First-principles data

Experimentally, NiO (Fm-3m) has an ordered moment of 2 μB (for Ni, bulk). According to DFT-HSE06, rock-salt NiO (remark: not the ground state; doubtful) has a largest on-site spin moment of 1.730 Bohr magnetons.